Computed values

Compound, Symmetry, System, Functional, Result
GeSb2S4, R-3m, (0001) in-plane biaxial strain of -3%, HSE, theoretical smallest direct gap 0.755 eV
BeHgMg2S4, R3m, -, HSE, theoretical smallest direct gap 2.323 eV; hole effective mass (harmonic mean over directions) 0.551 mₑ; GH 20.37 GPa; aggregate Young's modulus Y (VRH) 55.23 GPa; c11 86.49 GPa; c12 46.96 GPa